When SiSn (space group Pmma) (-3% uniaxial strain along [010]) is calculated with DFT (LDA), the maximum first-shell bond length around silicon is 2.552 Å and the average lateral strain is 0.765 %.
We ran DFT-r2SCAN on silicon(IV) oxide (space group C2221) (-3% biaxial strain in the (100) plane) and found that its maximum first-shell bond length around silicon is 1.617 Å and its (100) out-of-plane strain is -1.202 %.
We ran DFT-PBE on ordered Sn0.25Si0.75O2 (space group C2) (-1% biaxial strain in the (001) plane) and found that its maximum first-shell bond length around silicon is 1.641 Å and its (001) out-of-plane strain is 0.129 %.
We ran DFT-PBEsol on α-zirconium monosilicide (-0.8% biaxial strain in the (001) plane) and found that its maximum first-shell bond length around silicon is 2.894 Å and its (001) out-of-plane strain is 0.409 %.
We ran DFT-PBE on ZrTiSi2 (space group P21/m) (-0.8% biaxial strain in the (001) plane) and found that its maximum first-shell bond length around silicon is 2.866 Å and its (001) out-of-plane strain is 0.698 %.
We ran DFT-PBE on Y2GeSiO7 (space group Cm) (-0.5% uniaxial strain along [001]) and found that its maximum first-shell bond length around silicon is 1.657 Å and its average lateral strain is 0.169 %.
When SnSiO4 (space group Pmn21) (+1.2% biaxial strain in the (001) plane) is calculated with DFT-PBE, the maximum first-shell bond length around silicon is 1.937 Å and the (001) out-of-plane strain is -1.231 %.
We ran DFT-r2SCAN on ordered Sn0.4Si0.6 (space group Cm) (+1% biaxial strain in the (001) plane) and found that its maximum first-shell bond length around silicon is 2.632 Å and its (001) out-of-plane strain is -0.662 %.